## AsGa2InP2 (Cm)
PBEsol results
hole eff. mass (directional harmonic avg.): 0.135 m_0
Voigt–Reuss–Hill shear modulus: 41.70 GPa
modulus of elasticity (Hill average): 105.1 GPa
Poisson's ratio (Voigt–Reuss–Hill average): 0.260
Vickers hardness predicted by an empirical model: 6.297 GPa

## Sr2H3Br (P-3m1)
r²SCAN+D3(BJ) results
hole eff. mass (directional harmonic avg.): 0.351 m_0

## Ag2Br2Cl2Hg (C2)
GFN1-xTB (tight binding) results
remark: doubtful: it relaxed to a cell whose proportions differ from the given one's by over 8%
hole eff. mass (directional harmonic avg.): 3.052 m_0
Voigt–Reuss–Hill shear modulus: 3.85 GPa
modulus of elasticity (Hill average): 10.03 GPa
Poisson's ratio (Voigt–Reuss–Hill average): 0.300
polycrystalline P-wave velocity: 1.687 km/s

## Ga2S5 (C2/m)
r²SCAN+rVV10 results
remark: doubtful
hole eff. mass (directional harmonic avg.): 0.896 m_0

## K3RbBeSb2 (R3m)
PBEsol results
remark: doubtful
hole eff. mass (directional harmonic avg.): 1.821 m_0

## MgCdHgZnTe4 (Pm)
HSE12 results
hole eff. mass (directional harmonic avg.): 0.259 m_0
Voigt–Reuss–Hill shear modulus: 16.75 GPa
modulus of elasticity (Hill average): 44.35 GPa
maximum zone-centre vibrational frequency of the computational cell: 251.8 1/cm
energy of mixing ΔE_mix (reference states: MgCd2ZnTe4 and MgHg2ZnTe4, both in space group Pmm2): 0.361 meV/atom
Poisson's ratio (Voigt–Reuss–Hill average): 0.324

## CsAcSe2 (P63/mmc)
LDA (VWN) results
hole eff. mass (directional harmonic avg.): 0.898 m_0

## BrClLuScSe2 (Pmm2)
LDA results
remark: doubtful
hole eff. mass (directional harmonic avg.): 0.513 m_0